Within LAK on r2SCAN geometries, a Ga atom (neighbours O at 1.87, 1.91 and 1.92 Å; nearest metal Zn at 2.99 Å; 1.64 Å from the defect) with the most spin in its sphere at an O vacancy (charge +1; the missing O was bonded to 2 Ga and 1 Zn; nearest metals Ga at 1.6 Å, Zn at 2.6 Å, Ga at 2.7 Å, Ga at 2.9 Å and Ga at 3.1 Å) in amorphous In-Ga-Zn oxide (In:Ga:Zn = 1:2:1) (remark: not checked against measurements; a learned potential made the glass; the isotropic part lacks core polarization; this form is never the stable one in HSE06) is found to have an A_iso(⁶⁹Ga) of 3287 MHz, a principal value of A(⁶⁹Ga) with the smallest magnitude of 3210 MHz, a principal ⁶⁹Ga hyperfine coupling constant of intermediate magnitude of 3211 MHz and a largest-magnitude ⁶⁹Ga A-tensor principal component of 3440 MHz.